Computed values

- Zn7S6Te (R3m), neutral Te-on-Zn antisite (site 2 of 7), 42-atom cell: BEEF-vdW net spin magnetisation per cell 0.000 μB, largest atomic spin magnetic moment 0.000 μB
- CuAlTe2 (I-42d), Ta substituting for Al, 1 in 8: DFT (PBEsol) net spin magnetisation per cell 2 μB, largest atomic spin magnetic moment 1.155 μB
- PuCl₃ (P6₃/m), Ti_{Pu} defect, 1/6 substitution: PBEsol+SOC net spin magnetisation per cell 24.36 μB, largest atomic spin magnetic moment 4.753 μB, largest single-atom μ_orb (magnitude) 3.289 μB
- Zn2SiO4 (R-3), Sb substituting for Zn (site 2 of 2), 1 in 12: DFT (PBEsol) net spin magnetisation per cell 1 μB